Simulation summary

According to LDA, a 5-layer stack of WS2 in AbA CaC AbA CaC AbA stacking (sites lettered from the bottom, anions in capitals) (remark: not checked against measurements) has a vdW gap d_vdW between layers 1 and 2 from the bottom (atomic plane to atomic plane) of 2.938 Å, a vdW gap d_vdW between layers 2 and 3 from the bottom (atomic plane to atomic plane) of 2.944 Å, a vdW gap d_vdW between layers 3 and 4 from the bottom (atomic plane to atomic plane) of 2.944 Å and a vdW gap d_vdW between layers 4 and 5 from the bottom (atomic plane to atomic plane) of 2.938 Å. According to LDA, a 4-layer stack of WSi2N4 in AbBcBbA BcCaCcB CaAbAaC AbBcBbA stacking (sites lettered from the bottom, anions in capitals) (remark: not checked against measurements) has a vdW gap d_vdW between layers 1 and 2 from the bottom (atomic plane to atomic plane) of 2.999 Å, a vdW gap d_vdW between layers 2 and 3 from the bottom (atomic plane to atomic plane) of 2.998 Å and a vdW gap d_vdW between layers 3 and 4 from the bottom (atomic plane to atomic plane) of 2.999 Å. At the LDA level, a 5-layer stack of WSe2 in AbA BcB CaC AbA BaB stacking (stacking listed bottom to top, anions in uppercase) (remark: not checked against measurements) shows a vdW gap d_vdW between layers 1 and 2 from the bottom (atomic plane to atomic plane) of 3.080 Å, a vdW gap d_vdW between layers 2 and 3 from the bottom (atomic plane to atomic plane) of 3.087 Å, a vdW gap d_vdW between layers 3 and 4 from the bottom (atomic plane to atomic plane) of 3.087 Å and a vdW gap d_vdW between layers 4 and 5 from the bottom (atomic plane to atomic plane) of 3.064 Å. At the r2SCAN+rVV10 level, a 5-layer stack of BN in Ab Bc Ab Ba Cb stacking (stacking listed bottom to top, anions in uppercase) shows a vdW gap d_vdW between layers 1 and 2 from the bottom (atomic plane to atomic plane) of 3.276 Å, a vdW gap d_vdW between layers 2 and 3 from the bottom (atomic plane to atomic plane) of 3.261 Å, a vdW gap d_vdW between layers 3 and 4 from the bottom (atomic plane to atomic plane) of 3.273 Å and a vdW gap d_vdW between layers 4 and 5 from the bottom (atomic plane to atomic plane) of 3.277 Å. According to rev-vdW-DF2, a 4-layer stack of H-MoTe2 in AbA BcB AbA BcB stacking (sites lettered from the bottom, anions in capitals) (remark: not checked against measurements) has a vdW gap d_vdW between layers 1 and 2 from the bottom (atomic plane to atomic plane) of 3.441 Å, a vdW gap d_vdW between layers 2 and 3 from the bottom (atomic plane to atomic plane) of 3.446 Å and a vdW gap d_vdW between layers 3 and 4 from the bottom (atomic plane to atomic plane) of 3.444 Å. According to rev-vdW-DF2, a 5-layer stack of GaSe in AbbA CaaC AbbA CaaC AbbA stacking (stacking listed bottom to top, anions in uppercase) (remark: not checked against measurements) has a vdW gap d_vdW between layers 1 and 2 from the bottom (atomic plane to atomic plane) of 3.220 Å, a vdW gap d_vdW between layers 2 and 3 from the bottom (atomic plane to atomic plane) of 3.213 Å, a vdW gap d_vdW between layers 3 and 4 from the bottom (atomic plane to atomic plane) of 3.213 Å and a vdW gap d_vdW between layers 4 and 5 from the bottom (atomic plane to atomic plane) of 3.220 Å. At the LDA level, a 5-layer stack of MoS2 in AbA BaB CbC BaB AbA stacking (stacking listed bottom to top, anions in uppercase) (remark: not checked against measurements) shows a vdW gap d_vdW between layers 1 and 2 from the bottom (atomic plane to atomic plane) of 2.925 Å, a vdW gap d_vdW between layers 2 and 3 from the bottom (atomic plane to atomic plane) of 2.898 Å, a vdW gap d_vdW between layers 3 and 4 from the bottom (atomic plane to atomic plane) of 2.898 Å and a vdW gap d_vdW between layers 4 and 5 from the bottom (atomic plane to atomic plane) of 2.925 Å. At the r2SCAN+rVV10 level, a stack of MoS2, WS2 and WS2 (bottom to top) in AbA BcB AbA stacking (sites lettered from the bottom, anions in capitals, strained to a common lattice) (remark: not checked against measurements) shows a vdW gap d_vdW between layers 1 and 2 from the bottom (atomic plane to atomic plane) of 3.120 Å and a vdW gap d_vdW between layers 2 and 3 from the bottom (atomic plane to atomic plane) of 3.132 Å.